Calculated properties

Compound  System  Theory  Remark  log10(net TOF / s⁻¹) at 150 °C, without competing reactions  log10(net TOF / s⁻¹) at 250 °C, without competing reactions  log10(net TOF / s⁻¹) at 350 °C, without competing reactions  log10(net TOF / s⁻¹) at 450 °C, without competing reactions
methylated amorphous SiO2 (a model of SiOCH), with 2.8 Si-CH3 and 1.4 OH per nm², carrying the product of O-H* + Ru(dmbd)(CO)3 → O-Ru(CO)3(dmbd·H)*  reaction Ru(CO)3(dmbd·H)* + H2 → Ru(CO)2(dmbd·H)(H2)* + CO, 1.45 nm² cell, gas at 10 Pa  transition-state theory on optB88-vdW//r2SCAN+rVV10  not checked against measurements; one patch of a glass that a learned potential made; the ligand could probably leave far faster unaided; the saddle may be that of another motion; the slab may have a lower form; with estimated vibrations  -12.2  -9.1  -7.0  -5.5